DFT results

Crystal	Symmetry	System	Method	Remark	Quadrupole coupling eQVzz/h of ²⁷Al [MHz]	Field-gradient asymmetry η
wurtzite AlN	P63mc	Si on Al's site next to interstitial N, charge +1, spin 1/2, about Cs symmetry, nucleus: Al with 5 N at 1.90 to 2.17 Å, 2.17 Å from the atom with the most spin	hybrid DFT (HSE06)	the sign means little, as η is near 1	-3.60	0.95